diamond cubic Si (Fd-3m), Zn on Si's site next to interstitial Na, charge 0, spin 1/2, about Cs symmetry, nucleus: Si with 4 Si at 2.33 to 2.35 Å, 3.86 Å from the atom with the most spin | HSE06 (remark: probably depends on the cell's size; the isotropic part lacks core polarization) | isotropic HFCC of ²⁹Si -6.49 MHz | axial component b of the ²⁹Si hyperfine tensor (A∥ = a + 2b) -4.18 MHz
4H-SiC (P6<sub>3</sub>mc), B on the Si site paired with F in an interstitial position, 4H polytype, charge -1, spin 1/2, on the quasi-cubic site of Si, about C1 symmetry, nucleus: Si with 4 C at 1.83 to 1.89 Å, 4.29 Å from the atom with the most spin | PBEsol on HSE06 geometries (remark: this charge is never the stable one; the isotropic part lacks core polarization) | isotropic HFCC of ²⁹Si -30.5 MHz | axial component b of the ²⁹Si hyperfine tensor (A∥ = a + 2b) -3.31 MHz